The reaction O-H* + Ge(OEt)4 → O-Ge(OEt)3* + EtOH (first ligand exchange) on α-cristobalite SiO2(101) with a single-silanol density of 4.9 nm⁻² (computational cell spanning 1.63 nm^2) was studied in rev-vdW-DF2//r2SCAN+rVV10 (remark: r2SCAN+rVV10 missed its lab check on barriers), where its activation barrier (from the adsorbed state) equals 0.80 eV and its transition-state energy (relative to the separated reactants) equals -0.45 eV.

Within rev-vdW-DF2//r2SCAN+rVV10, the ligand transfer Cl* + CF3COOH → CF3COO* + HCl, which hands CF3COO to a top Hf atom (originally bonded to 4 O and 3 Cl) on HfO2(-111) (monoclinic, chlorinated surface, 9.2 Cl/nm²) (in-plane supercell area: 1.31 nm2) (remark: r2SCAN+rVV10 missed its lab check on barriers; a lower path may exist; includes the strain of a crowded layer) is found to have an activation barrier (from the adsorbed state) of 1.33 eV, a transition-state energy (relative to the separated reactants) of 0.87 eV and an overall barrier (largest rise from any state to a later one, desorption included) of 1.33 eV.

Within rev-vdW-DF2//r2SCAN+rVV10, the reaction O-H* + Ti(NMe2)4 → O-Ti(NMe2)3* + HNMe2 (first ligand exchange) on AlN(10-10) with OH on every surface Al and H on every surface N, one per atom (0.93 nm² simulation cell) (remark: r2SCAN+rVV10 missed its lab check on barriers; a lower path may exist) is found to have an activation barrier (from the adsorbed state) of 0.09 eV, a transition-state energy (relative to the separated reactants) of -0.73 eV and an overall barrier (largest rise from any state to a later one, desorption included) of 0.09 eV.

The reaction GeH2(g) → GeH2* (addition to dangling bonds; the Ge atom bridges the two sites) at the two atoms of one dimer (bare Ge and bare Ge) on otherwise Cl-covered Ge(001)-2×1 (2.56 nm² cell) was studied in r2SCAN+rVV10 (remark: this method missed its lab check on barriers; no saddle was found), where its activation barrier (from the start of the path) equals 0.00 eV.